[GGA-PBEsol] cubic CrFe4Pd (F-43m) (remark: doubtful): formation energy = 0.05 eV/atom
[DFT-LDA] trigonal Ge3Si4Sn (P3m1): formation energy = 0.07 eV/atom
[revTPSS] SnSi3O8 (Immm) (remark: doubtful: it includes the strain energy of another functional's geometry): formation energy = -2.35 eV/atom
[GGA-PBEsol] Sc6Ir3Ni2Pd (Cmmm): formation energy = -0.82 eV/atom
[PET-MAD-S 1.6 (machine-learned potential)] tetragonal Cd2MgN4W (I-42m): formation energy = -0.41 eV/atom
[HSE] orthorhombic AlInLaSn (Pmmm) (remark: doubtful: it includes the strain energy of another functional's geometry): formation energy = -0.51 eV/atom
[HSE] trigonal BaBi2LaPt2 (P-3m1): formation energy = -1.05 eV/atom
[optB88-vdW] tetragonal Li2Rb2SSe (P4mm): formation energy = -1.36 eV/atom